First-principles data

At the r2SCAN+rVV10 level, As$_{2}$Te$_{2}$S (R-3m) shows an energy separation between the two highest valence bands of 0.50 eV. At the r²SCAN level, RbLa(NH$_{2}$)$_{4}$ (C2/c) shows an energy separation between the two highest valence bands of 0.07 eV. At the r²SCAN level, BaP2O6 (P212121) shows an energy separation between the two highest valence bands of 0.00 eV. At the r2SCAN+rVV10 level, ICl3 (P-1) shows an energy separation between the two highest valence bands of 0.44 eV. According to r²SCAN, Sr$_{2}$RhTaO$_{6}$ (Fm-3m) has an energy separation between the two highest valence bands of 0.00 eV. According to r2SCAN+rVV10, C$_{8}$H$_{7}$BrO (Cc) has an energy separation between the two highest valence bands of 0.00 eV. At the r2SCAN+rVV10 level, ordered K$_{0.25}$Na$_{0.5}$Li$_{0.25}$Br (Cmcm) shows an energy separation between the two highest valence bands of 0.00 eV. At the r²SCAN level, NaTiO(AsO$_{4}$) (P2$_{1}$/c) shows an energy separation between the two highest valence bands of 0.00 eV. According to r2SCAN+rVV10, In2GeSe (I-42d) has an energy separation between the two highest valence bands of 0.00 eV. At the r2SCAN+rVV10 level, Cs$_{3}$AlTe$_{3}$ (P2$_{1}$/c) shows an energy separation between the two highest valence bands of 0.00 eV. At the r²SCAN level, RbSbO$_{2}$ (C2/c) shows an energy separation between the two highest valence bands of 0.96 eV. At the r2SCAN+rVV10 level, ordered GeTe$_{0.75}$Se$_{0.25}$ (R3m) shows an energy separation between the two highest valence bands of 0.18 eV.